Within r2SCAN, intermetallic Y2Sc (Cm) is found to have an Y-4d N(EF) per eV per Y atom of 0.75 and a Sc-3d N(EF) per eV per Sc atom of 0.76. Ba3Sc2Ge4O14 (C2) was studied in r2SCAN, where its Ba 5p electron count per atom (filled states) equals 5.9, its Ba 5p-band center vs. VBM (occupied states) equals -10.44 eV, its Sc 3d electron count per atom (filled states) equals 1.2, its Sc 3d-band center vs. VBM (occupied states) equals -2.11 eV, its Ge 4s electron count per atom (filled states) equals 0.5 and its Ge 4s-band center vs. VBM (occupied states) equals -7.45 eV. Within r2SCAN, Cu2PtS4 (copper platinum sulfide) (Imma) is found to have a g(EF) of 0.39 per eV per atom. LuPtGe (Pnma) was studied in r2SCAN, where its unsigned quadrupole coupling constant (QCC) of Ge equals 31.9 MHz and its highest nuclear quadrupole resonance frequency of germanium equals 5.30 MHz. Sr6Ag2Ga (Fmmm) was studied in r2SCAN, where its cell volume per atom equals 37.7 Å3/atom. HfRu6P4 (hafnium ruthenium phosphide) (P-6m2) was studied in r2SCAN, where its EFG tensor eigenvalue Vzz for Hf equals -7.66 ×10²¹ V/m², its asymmetry parameter η of the Hf EFG tensor equals 0.00, its unsigned quadrupole coupling constant (QCC) of Hf equals 624 MHz and its highest nuclear quadrupole resonance frequency of hafnium equals 134 MHz. BaAc2PtO5 (barium actinium platinum oxide) (P4/mbm) was studied in r2SCAN, where its CBM effective mass equals 0.75 mₑ. Within r2SCAN, Ru-99 Moessbauer spectrometry of intermetallic RuRhPt (I4mm) is found to have an isomer shift (IS) at the Ru site relative to Ru metal of -0.11 mm/s, an eQV_zz(Ru) of -0.11 mm/s, an EFG tensor eigenvalue Vzz for Ru of -1.37 ×10²¹ V/m² and an asymmetry parameter η of the Ru EFG tensor of 0.00.